Simulation summary

- Sc₃Se₄ (space group No. 166): r2SCAN+rVV10 density of states at the Fermi energy 0.29 per eV per atom
- PtPd₂Ca₈ (space group No. 8): r²SCAN density of states at the Fermi energy 0.46 per eV per atom
- GaZnCuRu (space group No. 216): r²SCAN density of states at the Fermi energy 0.38 per eV per atom
- In₃Zr₅ (space group No. 69): r²SCAN density of states at the Fermi energy 0.81 per eV per atom
- ZnNiP (space group No. 216): r²SCAN density of states at the Fermi energy 0.42 per eV per atom
- PtCaP (space group No. 187): r²SCAN density of states at the Fermi energy 0.39 per eV per atom
- Ba4Bi3 (space group I-43d): r2SCAN+rVV10 density of states at the Fermi energy 1.05 per eV per atom
- TiTaFeIr (space group F-43m): r²SCAN density of states at the Fermi energy 0.59 per eV per atom
- Ga₄Ru₃Ni (space group No. 47): r²SCAN density of states at the Fermi energy 0.34 per eV per atom
- Ca4In2N (space group I41/amd): r²SCAN density of states at the Fermi energy 0.28 per eV per atom
- Ag₂IrLa₈ (space group No. 12): r²SCAN density of states at the Fermi energy 1.04 per eV per atom
- Ni₄Sr₂GeAs₃ (space group No. 115): r²SCAN density of states at the Fermi energy 0.58 per eV per atom